First-principles data

| crystal | space group | system | functional | remark | result |
|---|---|---|---|---|---|
| monoclinic CuHgSe₂O₆ | P2₁/c, no. 14 | - | r2SCAN+U | - | total magnetic moment per atom 0.00 Bohr magnetons per atom |
| tetragonal CuSr₂O₂Br₂ | I4/mmm, no. 139 | - | r2SCAN+U+rVV10 | - | principal component of the electric field gradient at the bromine site 1.12 ×10²¹ V/m²; asymmetry parameter η of the Br EFG tensor 0.00; Br quadrupolar coupling constant CQ (absolute value) 8.38 MHz; frequency of the uppermost Br NQR line 4.19 MHz |
| rhombohedral NiCo₆Fe₂Y₃ | R3̄m, no. 166 | - | r2SCAN | - | E_form -0.12 eV atom⁻¹ |
| monoclinic Na₂CoN₄O₁₂ | P2₁/c, no. 14 | - | r2SCAN+U | - | b-axis electron effective mass 16 m_e; me* at 16° from the ab-plane normal 18 m_e; electron effective mass at 16° from the a axis 40 m_e |
| tetragonal InIr₅Y₂Si₂ | P4/mbm, no. 127 | - | r2SCAN | - | bare intraband plasma frequency ħω_p 3.96 eV; smallest principal Drude plasma energy ħω_p 1.86 eV; lowest plasmon energy ħω_pl 18.54 eV; solar absorptance of an opaque sample 43 %; VLT (10 nm film) 29 %; hyperbolic window width 0.00 eV |
| Cs2AgYI6 | Fm-3m | - | r2SCAN+rVV10 | - | calculated bandgap 3.12 eV |
| rhombohedral Ag₃IrSc₄ | R3̄m, no. 166 | - | r2SCAN | - | shear modulus 36.0 GPa; modulus of elasticity in tension 96.9 GPa; Poisson ratio 0.35; ρ_calc 7.61 g cm⁻³; incompressibility K 105 GPa; universal anisotropy factor AU 0.16 |
| hexagonal IrMn₃ | P6₃/mmc, no. 194 | - | r2SCAN | - | mean Bader atomic volume of manganese 11.7 Å3; mean Bader atomic volume of iridium 21.3 Å3 |
| orthorhombic Ga₄Cu₄Hf₃ | Immm, no. 71 | - | r2SCAN | - | D(EF) with spin-orbit interaction 0.29 per eV per atom |
| hexagonal Pd₂CoZr₆ | P6̄2m, no. 189 | - | r2SCAN | - | (ρλ)_max (worst transport axis) 31.1 ×10⁻¹⁶ Ω m² |
| cubic GaPtCoMn | F4̄3m, no. 216 | - | r2SCAN | - | C11 231 GPa; C12 156 GPa; C44 112 GPa |
| Gd2Cu2Tl | Cmmm | - | r2SCAN | - | n(Tl 6s) per atom summed over filled states 1.4; normalized first moment of the occupied Tl 6s projected density of states about EF -6.84 eV; n(Tl 6p) per atom summed over filled states 2.3; normalized first moment of the occupied Tl 6p projected density of states about EF -1.81 eV |
| tetragonal Sn₂Ni₄Sm | I4/mcm, no. 140 | Mössbauer signal from 119Sn nuclei | r2SCAN | - | Sn Mössbauer shift δ (w.r.t. CaSnO₃ or SnO₂) 1.43 mm/s; Mössbauer quadrupole splitting of tin -0.83 mm/s; principal component of the electric field gradient at the tin site 9.94 ×10²¹ V/m²; asymmetry parameter η of the Sn EFG tensor 0.26 |
| rhombohedral RhSrF₆ | R3̄, no. 148 | - | r2SCAN | - | principal component of the electric field gradient at the fluorine site 16.5 ×10²¹ V/m²; asymmetry parameter η of the F EFG tensor 0.20 |
| CdNi2F6 | P42/mnm | - | HSE06 | - | calculated bandgap 5.34 eV |
| orthorhombic InAuCu₃ | Imma, no. 74 | - | r2SCAN | - | principal component of the electric field gradient at the indium site -5.27 ×10²¹ V/m²; asymmetry parameter η of the In EFG tensor 0.79; In quadrupolar coupling constant CQ (absolute value) 98.3 MHz; frequency of the uppermost In NQR line 15.5 MHz |
| tetragonal Ga₂MnBaGe | P4/mmm, no. 123 | - | r2SCAN | - | principal component of the electric field gradient at the barium site 0.46 ×10²¹ V/m²; asymmetry parameter η of the Ba EFG tensor 0.00; Ba quadrupolar coupling constant CQ (absolute value) 2.65 MHz; frequency of the uppermost Ba NQR line 1.32 MHz; principal component of the electric field gradient at the manganese site 1.02 ×10²¹ V/m²; asymmetry parameter η of the Mn EFG tensor 0.00 |
| monoclinic Bi₂LaNa₃S₆ | C2/m, no. 12 | - | r2SCAN | - | C11 93.0 GPa; C12 29.1 GPa; C13 24.6 GPa; C22 92.8 GPa; C23 24.6 GPa; C33 58.3 GPa |
| monoclinic V₃YBa₂O₁₁ | P2₁/c, no. 14 | - | r2SCAN | - | mean Bader atomic volume of barium 23.7 Å3; mean Bader atomic volume of yttrium 12.6 Å3; mean Bader atomic volume of vanadium 7.5 Å3; mean Bader atomic volume of oxygen 15.8 Å3 |
| tetragonal PdIrV₂ | P4/mmm, no. 123 | - | r2SCAN | With all its spins parallel, the crystal lies 22 meV per spin above this order in r2SCAN, which is far less than in the model. So its spins don't follow the model, and none of these values can be relied on | mean atomic spin moment of vanadium including its induced spin density 0.86 Bohr magnetons |
| monoclinic Sn₄O₉P₂ | P2₁/c, no. 14 | - | r2SCAN | - | mean Bader effective charge QB of Sn 1.47 e; mean Bader effective charge QB of P 3.87 e; mean Bader effective charge QB of O -1.51 e |
| tetragonal GaPt₂CaGe | P4/nmm, no. 129 | - | r2SCAN | - | minimum Pt–Ge interatomic distance 2.45 Å; minimum Pt–Ga interatomic distance 2.55 Å; minimum Ca–Pt interatomic distance 3.20 Å |
| tetragonal Ir₄La₂Ge₃As | P4̄m2, no. 115 | - | r2SCAN | - | interband ε2 at 3 eV 12; interband ε2 at 5 eV 11 |
| triclinic C₁₃H₁₀ClFO₃S₂ | P1̄, no. 2 | - | r2SCAN+rVV10 | - | energy above the convex hull 258 meV/atom; cohesive energy (E_coh) 4.94 eV atom⁻¹; ρ_calc 1.71 g cm⁻³ |